DFT results

r²SCAN+U predicts that Fe₃O₂F₄ (Amm2, No. 38) has a volume of 11.4 Å3/atom.

r²SCAN+rVV10 predicts that CaCrP (P4/nmm, No. 129) has a ρ of 3.58 g/cm³, an energy relative to the most stable decomposition products of 28 meV/atom, an atomization energy per atom of 4.03 eV atom⁻¹ and a Fermi-level density of states of 0.13 per eV per atom.

GGA-PBE predicts that LaC2 (Pa-3) has a ΔH_f of 0.06 eV atom⁻¹. Measurements on LaC2 (I4/mmm) find a formation enthalpy of -17 kcal/mol (298 K).

HSE predicts that niobium tetrabromide (NbBr₄) (Cmce, No. 64) has a calculated lowest direct bandgap of 1.35 eV.

r²SCAN gives Li₁₀Ge₅IrO₁₈ (P2/c, No. 13) a ρ of 4.93 g/cm³, an energy relative to the most stable decomposition products of 31 meV/atom, an atomization energy per atom of 4.68 eV atom⁻¹ and a Fermi-level density of states of 0.05 per eV per atom.

GGA-PBE predicts that TaPtB (Cmcm, No. 63) has a magnetization M of 0.00 μB per atom.

r²SCANh gives Cu₄B₁₂S₇ (I4₁, No. 80) a ΔH_f of -0.38 eV atom⁻¹.

GGA-PBE gives LiLuIn₂ (Fm3̄m, No. 225) a ρ of 7.37 g/cm³, an energy relative to the most stable decomposition products of 0 meV/atom, an atomization energy per atom of 2.95 eV atom⁻¹ and a Fermi-level density of states of 0.27 per eV per atom.

GGA-PBE gives LaCrN₂ (P4/nmm, No. 129) a ΔH_f of -0.88 eV atom⁻¹.

G₀W₀@r²SCAN gives sodium hexachloroniobate (NaNbCl₆) (R3, No. 146) (start: r²SCAN) a lowest direct E_g^QP (G0W0 from r2SCAN) of 4.50 eV and a ΔE_g (direct minus fundamental, G0W0 from r²SCAN) of 0.00 eV.

HSE gives aluminium vanadate (AlVO₄) (P1̄, No. 2) a calculated band gap E_g of 4.71 eV.

r²SCAN+rVV10 predicts that BaSr3SiI4 (C2/m) has a ΔH_f of -1.50 eV atom⁻¹.